According to r2SCAN, for the best-conducting or the mean polarisation, FeHf4N2 (No. 63) (remark: above a zero of ε1 at 2.06 eV that is too damped to count) has an energy of the lowest plasmon for the best-conducting or the mean polarisation of 13.69 eV.